Simulation summary

| crystal | case | theory | lowest Wiberg bond order from Cr to the ligand's carbonyl O | highest Wiberg bond order from Cr to the ligand's carbonyl O | lowest Wiberg bond order from Cr to water | highest Wiberg bond order from Cr to water |
|---|---|---|---|---|---|---|
| [Cr(C5H7O2)(H2O)4]²⁺(aq) | octahedral, quartet, ligand bound by 2 carbonyl O; ligand, in any protonation state: acetylacetonate | ωB97M-V/SMD//B3LYP-D4 with no outer waters | 0.49 | 0.50 | 0.29 | 0.34 |